DFT (PBEsol) gives I incorporated on the Te sublattice (I_Te) in Sc₆RuTe₂ (P31m) (site fraction 1/6) a N(E) within ~0.4 eV of EF of 0.947 states/eV per atom.
DFT (PBEsol) predicts that Mn3Pt12Ga (P4/mmm) has a formation energy from the elements of -0.35 eV per atom.
r2SCAN meta-GGA gives a (101̄0) slab of Pt₃Cu (R3̄m) (film thickness 6.3 Å) a surface energy of 1.93 J m⁻².
HSE06 hybrid DFT gives Cd₆S₅Se (C222) a calculated width of the largest electronic gap close to EF of 1.971 eV and a calculated electronic gap between occupied and empty levels of 1.971 eV.